DFT results

Crystal  Symmetry  System  Theory  Remark  Change in zirconium 3d binding energy from its perfect-crystal value [eV]
ordered Hf0.5Zr0.5O2  No. 7  Cu on the Hf site (CuHf), polar orthorhombic phase, Hf and Zr in alternate (001) planes, charge -3, atom: Zr with 7 O at 2.06 to 2.28 Å, 3.2 Å from the defect  PBEsol ΔSCF on r2SCAN geometries  such values missed their lab check, which had only other elements  -0.73
baddeleyite (ZrO2)  -  Cl–vacancy complex (ClO–VO), charge +3, on the O site with 3 Zr at 2.05 to 2.16 Å, atom: Zr with 5 O at 2.00 to 2.18 Å and 1 Cl at 2.51 Å, 2.4 Å from the defect  PBEsol ΔSCF on r2SCAN geometries  such values missed their lab check, which had only other elements  0.68